Computed values

Crystal & Space group & Case & Theory & Remark & Result \\
\hline
amorphous ternary oxide containing indium and gallium in a mole ratio of 3 to 1 & - & O atom (bonded to 2 In and 1 Ga at 1.91 to 2.19 Å), defect-free, quenched sample 1 & r²SCAN & such values missed their lab check; a learned potential made the glass; the sign means little, as η is near 1 & C_Q(¹⁷O) -3.94 MHz; asymmetry parameter η of the electric field gradient tensor 0.90 \\
gas-phase dissociative electron attachment e⁻ + GaEt2Cl → GaEtCl⁻ + C2H5 & - & - & B2GP-PLYP-D3(BJ)//ωB97X-D3(BJ) & not checked against measurements & thermodynamic threshold (T = 0 K) 1.10 eV \\
gaseous GaH3(thf) & - & thf: tetrahydrofuran & PBE0-D3(BJ) & - & d(Ga-H), centre to ligand 1.561 Å; d(Ga-O), centre to ligand 2.124 Å; central Ga atomic charge from intrinsic atomic orbitals 0.34 e; Q_Bader of the central Ga 1.24 e \\
atomic Cl adsorbed on bare 4H-SiC(11-20) & - & coverage 0.93 per nm² & r2SCAN+rVV10 & - & total Bader charge summed over the adsorbate atoms, net of nuclear charge -0.80 e; E_vac(after adsorption) − E_vac(before adsorption) 0.17 eV; adsorbate magnetic moment, Hirshfeld spin analysis, magnitude 0.00 μ_B \\
In3AlAs4 & P-43m & Sn on In's site, an ordered alloy & DD-RSH-CAM + a hydrogenic model with r2SCAN's band mass & spin-orbit coupling matters here, and is left out; this method missed its lab check & ε(+1/0) − Ev 1.15 eV; Ec − ε(+1/0) 0.00 eV \\
gas-phase dissociative ionization e⁻ + SnCl2(SMe2) → SnCl2 + Me2S⁺ + 2 e⁻ & - & - & ωB97M-V//ωB97X-D3(BJ) & not checked against measurements & thermodynamic threshold (T = 0 K) 9.41 eV \\
ZB indium(III) phosphide & - & O_P, charge 0, spin 1/2, about Td symmetry, nucleus: P with 4 In at 2.56 Å, 10.22 Å from the atom with the most spin, mean of 4 alike & DD-PBE0 on HSE06 geometries & - & atomic spin population (Voronoi partitioning) 0.001 electrons \\
O atom loss from gaseous FCO to form CF & - & - & ωB97M-V//ωB97X-D3(BJ) & not checked against measurements & bond cleavage energy at 0 K 6.86 eV \\